Simulation summary

With r²SCAN on a learned potential's geometries, we obtain for an extra C atom in amorphous Ru72B28 (mean over cells) (remark: a learned potential made the glass) a mean hop length along the easiest endless path of 1.4 Å.
With r²SCAN on a learned potential's geometries, we obtain for an extra S atom in amorphous Ti35Si22N43 (mean over cells) (remark: a learned potential made the glass) a mean hop length along the easiest endless path of 1.0 Å.
With r²SCAN on a learned potential's geometries, we obtain for an excess boron atom in a-WN (averaged over cells) (remark: one hop may have a higher saddle; an unconverged hop may be higher; a learned potential made the glass) a mean hop length along the easiest endless path of 1.2 Å.